{"compound": "La2Pd2O7", "space_group": "Fd-3m", "method": "r2SCAN+rVV10", "volume [Å³ per atom]": 13.1}
{"compound": "DyBiTe3", "space_group": "R3m", "method": "r2SCAN+rVV10", "volume [Å³ per atom]": 34.4}
{"compound": "monoclinic Zr6N5", "space_group": "C2/m", "method": "DFT-PBEsol", "volume [Å³ per atom]": 12.9}
{"compound": "rhombohedral TiGeO3", "space_group": "R-3", "method": "DFT-r2SCAN", "volume [Å³ per atom]": 14.7}